DFT results

dicalcium cuprate in Immm by r2SCAN+rVV10 => density 4.32 g/cm³, energy above competing phases -6 meV/atom, cohesive energy 5.32 eV/atom [expt.: density = 4.28 g/cm³ (single crystal, directly measured density)]
barium cerate in Pnma by HSE => calculated least direct gap 4.13 eV [expt.: band gap = 3.2 eV (perovskite)]
LaBiO2Cl2 in P4/nmm by HSE => calculated band gap 3.3 eV
KAu2Zn3 in P6/mmm by GGA-PBEsol => resistivity at 300 K of a square wire 8 nm wide 12.4 μΩ cm
KYTe2 in R-3m, temperature: 600, bands: hse06, doping: 20 by Boltzmann transport with scattering in proportion to the density of states (r2SCAN's bands fitted to HSE06's, with spin-orbit coupling) => Seebeck coefficient with 10²⁰ electrons per cm³ at 600 K, with scattering in proportion to the density of states -182 μV/K, Seebeck coefficient with 10²⁰ holes per cm³ at 600 K, with scattering in proportion to the density of states 70 μV/K
vanadium oxyphosphate in P4/n, temperature: 300 by r2SCAN+rVV10 => share of the heat-carrying phonons' scattering that is by four-phonon collisions at 300 K by the Boltzmann equation in r2SCAN 14 %, free path beyond which half of the heat is carried at 300 K by the Boltzmann equation in r2SCAN 13.0 nm
InPS4 in I-4 by G0W0@r2SCAN (with r2SCAN's spin-orbit coupling added) => calculated least direct gap by G0W0 with spin-orbit coupling 4.09 eV, calculated excess of the least direct gap over the band gap by G0W0 with spin-orbit coupling 0.19 eV
GaSe in P-6m2, carriers: electrons by a thermal average over PBEsol's bands (fitted to HSE06's) => electrons' conductivity mass on HSE06's bands 0.233 mₑ